* InGa2AlN2P2 [Pm, #6]: PBEsol+D3 mixing enthalpy with respect to Amm2 Ga3AlN2P2 and Amm2 In3AlN2P2 11.27 meV/atom